Computed values

Calculations on body-centered tetragonal In(101) on hexagonal MoS2(0001) with r2SCAN+rVV10 with HSE06 band edges (remark: this method failed a lab check: a barrier's change between two metals on one substrate) yield a Schottky barrier to the conduction band of 0.39 eV and a Schottky barrier to the valence band of 1.06 eV.
Calculations on Fm-3m TiC(100) on P4/nmm BaZrN2(001) with r2SCAN+rVV10 (remark: this method failed a lab check: work of separation) yield a work of separation W_sep of 1.08 J/m².
With HSE06 hybrid DFT, we obtain for O as an interstitial at the interface of WSi2(110) on Si(001) (1.12×10¹⁴ per cm²) (remark: another sort of site lies lower; an idealized interface; the same calculation in r2SCAN failed its lab check) a dopant segregation energy (interface minus Si bulk) of -0.67 eV, an impurity segregation energy (interface minus bulk WSi2) of -4.48 eV, a partition energy ΔE_part (WSi2 − Si) of 3.81 eV and a change in n-type Schottky barrier height (doped − undoped) of 0.03 eV.
Calculations on Pm-3m NiAl(110) on Pmn21 Cu3AsS4(010) with r2SCAN+rVV10 (remark: this method failed a lab check: work of separation) yield a work of separation W_sep of 1.78 J/m².